Computed values

crystal & case & functional & remark & result \\
\hline
Sc(cyclo[CCHCHCHCH]) adsorbed on Al/Sc-terminated Al3Sc(111) precovered with 13.8 Al per nm² & in-plane cell area 1.16 nm² & RPBE//rev-vdW-DF2 & the same calculation in rev-vdW-DF2 missed its lab check on clean surfaces; the surface itself rearranges & formation energy relative to Sc(s), CH4(g) and H2(g) 5.36 eV; weakening of adsorption relative to the clean surface (positive if weaker) -0.14 eV \\
CoO(acac) on Co(0001) & acac: acetylacetonate & rev-vdW-DF2 & this method missed its lab check & formation energy ΔEf with respect to solid cobalt and gaseous CH4, H2O and H2 4.57 eV \\
an O vacancy near the interface of amorphous Al2O3 on β-Ga2O3(-201) & 4.4 Å into the amorphous Al2O3 from interface 2, at a site bonded to 3 Al, Fermi level at the VBM of β-Ga2O3, against O2 molecules & r2SCAN & one site in one model; not checked against measurements & formation energy of the +1 charge state 3.06 eV; formation energy of the 0 charge state 6.82 eV \\
SiClOC(CH3)(CHC(CH3)(O)) adsorbed on Ni/Si-terminated NiSi(010) (axes b < a < c) & - & optB88-vdW//rev-vdW-DF2 & the same calculation in rev-vdW-DF2 missed its lab check & formation energy with gas-phase CH4, H2O, SiH4, HCl and H2 molecules as reference 0.86 eV \\
adsorbed CH3C(CH2)O on N/Ti-terminated TiN(100) & - & RPBE//rev-vdW-DF2 & the same calculation in rev-vdW-DF2 missed its lab check & ΔE_form with CH4, H2O and H2 gases as the energy reference 2.96 eV \\
Al(C2H5)(acac) adsorbed on Al-terminated RuAl(100) & acac: acetylacetonate & rev-vdW-DF2 & this method missed its lab check & formation energy ΔEf with respect to solid aluminum and gaseous CH4, H2O and H2 2.65 eV \\
ring-C6 adsorbed on Ir(211) & ring-C6: a ring of bare carbon atoms & rev-vdW-DF2 & this method missed its lab check & E_f (vs. CH4(g), H2(g)) 10.55 eV \\
V_O+2H complex in a-InGaO (In:Ga = 3:1) & averaged over sites, EF = CBM, ½O2 and ½H2 references & HISS & a learned potential made the glass; not checked against measurements & energy required to form the defect in charge state +2 3.11 eV; energy required to form the defect in charge state 0 4.32 eV \\
atomic H adsorbed on Al/Ni-terminated NiAl(110) & - & r2SCAN+rVV10//rev-vdW-DF2 & the same calculation in rev-vdW-DF2 missed its lab check & formation energy relative to H2(g) -0.45 eV \\
Rh(acac)2 adsorbed on Rh(111) & acac: acetylacetonate & optB88-vdW//rev-vdW-DF2 & the same calculation in rev-vdW-DF2 missed its lab check & formation energy ΔEf with respect to solid rhodium and gaseous CH4, H2O and H2 8.48 eV \\
W(110) with adsorbed BN(CH3)2 & - & optB88-vdW//rev-vdW-DF2 & the same calculation in rev-vdW-DF2 missed its lab check & energy of formation from BH3(g), NH3(g), CH4(g) and H2(g) -1.06 eV \\
H_i near the a-Al2O3/a-InGa3Zn2O8 interface & site in a-InGa3Zn2O8 at 1.4 Å from interface no. 2, bound to 1 O in the +1 state and to 2 Ga in the -1 state, Fermi energy at the a-InGa3Zn2O8 valence band edge, vs. H2 molecules & HISS & one site in one model; not checked against measurements & formation energy of the +1 charge state -3.50 eV; formation energy of the 0 charge state 2.44 eV; formation energy of the -1 charge state 5.14 eV \\
Ti(CH2)Cl3 adsorbed on Si-terminated C54-TiSi2(111) & - & optB88-vdW//rev-vdW-DF2 & the same calculation in rev-vdW-DF2 missed its lab check & formation energy ΔEf with respect to solid titanium and gaseous CH4, HCl and H2 -3.91 eV \\
Cu(111) with adsorbed CH3C(O)2CHC(CH3)O & - & optB88-vdW//rev-vdW-DF2 & the same calculation in rev-vdW-DF2 missed its lab check & ΔE_form with CH4, H2O and H2 gases as the energy reference 5.69 eV \\
missing O atom near the interface of a Si2N2O film on Si(001) & depth 0.5 Å from interface 2 into amorphous Si2N2O, site bonded to 2 Si, EF at VBM(Si), relative to gas-phase O2 molecules & HISS & one site in one model; not checked against measurements & formation energy of the 0 charge state 4.13 eV \\
N_O in amorphous In-Ga-Zn-O (In:Ga:Zn = 4:1:1) & O site with d(O–Ga) = 1.98 Å and d(O–In) = 2.11, 2.23, 2.43 Å in the defect-free cell, εF at CBM, μ = ½E(N2) and ½E(O2) & DD-PBE0 & a learned potential made the glass; not checked against measurements, and a related check on crystals missed; a single hole may be bound too weakly; one site in one model & energy required to form the defect in charge state 0 5.13 eV \\